Simulation summary

chalcopyrite MgSiN2, biaxial ε_∥ = -1.2%, (001) plane
functional: PET-OMAD-S (machine-learned potential)
cell volume per atom: 10.6 Å³ per atom

LiHSe [P-1], on the lattice of InHSe
functional: HSE06+D3(BJ)
calculated band-gap energy: 2.51 eV